Task: estimate the DD-PBE0 on HSE06 geometries result for a pair made of a Sc atom occupying a Ga lattice site and a Mn atom occupying a Ga lattice site in hexagonal GaN (charge +2, spin 1, about Cs symmetry, nucleus: Ga with 4 N at 1.92 to 2.06 Å, 3.27 Å from the atom with the most spin, mean of 2 alike).
Answer: C$_Q$(⁶⁹Ga) 31.6 MHz and spin density integrated over the atom's Voronoi cell 0.007 electrons

Q: What does DD-PBE0 on HSE06 geometries give for a Br atom occupying an O lattice site in β-Ga$_2$O$_3$ (C2/m) (charge +2, spin 1/2, on the O site with 3 Ga at a mean 1.91 Å, about C1 symmetry, nucleus: Ga with 5 O at 1.90 to 2.07 Å and 1 Br at 2.49 Å, 3.83 Å from the atom with the most spin) (remark: this charge is never the stable one)?
A: The C$_Q$(⁶⁹Ga) is -9.59 MHz and the spin density integrated over the atom's Voronoi cell is -0.001 electrons.